Calculated properties

We ran DFT (PBE) on ordered Hf$_{0.5}$Zr$_{0.5}$O$_{2}$ (001) (No. 14) (10.8 Å film) and found that its ionization potential (IP) is 6.5 eV.
We ran PBE+D3(BJ) on Ge$_{2}$N$_{2}$O (010) (No. 36) (11.7 Å film) and found that its ionization potential (IP) is 6.6 eV.
We ran DFT (PBEsol) on a (100) thin film of aluminium oxide (Al$_{2}$O$_{3}$) (about 12 Å thick, with In for the outermost Al) and found that its ionization potential (IP) is 6.6 eV.
When ordered Ga$_{0.25}$Al$_{0.75}$N (11$\bar{2}$0) (No. 166) (7.3 Å film) is calculated with DFT (PBE), the ionization potential (IP) is 4.6 eV.
When Cd$_{3}$S$_{2}$Se (010) (No. 44) (18.8 Å film) is calculated with DFT (r2SCAN), the ionization potential (IP) is 6.0 eV.
When ordered Cd$_{0.5}$Hg$_{0.5}$Te (11$\bar{2}$0) (No. 156) (6.8 Å film) is calculated with optB88-vdW, the ionization potential (IP) is 5.4 eV.
When InVC$_{2}$ (11$\bar{2}$0) (No. 160) (8.5 Å film) is calculated with HSEsol, the ionization potential (IP) is 4.5 eV.
We ran DFT (PBE) on m-hafnium dioxide (010) (10.3 Å film) and found that its ionization potential (IP) is 3.6 eV.
When the (11-20) surface of CuPt-ordered Ga2AsSb (R3m) (6.3 Å film) is calculated with DFT (PBEsol), the ionization potential (IP) is 4.7 eV.
We ran DFT (PBE) on the (100) surface of In5P3As2 (Imm2) (4.3 Å film) and found that its ionization potential (IP) is 5.3 eV.
We ran DFT-LDA on a two-dimensional structure of SnSSe (No. 156) (2 layers) and found that its ionization potential (IP) is 6.4 eV.
We ran DFT (PBEsol) on the (111) surface of Cs2TeI6 (Fm-3m) (13.4 Å film) and found that its ionization potential (IP) is 5.7 eV.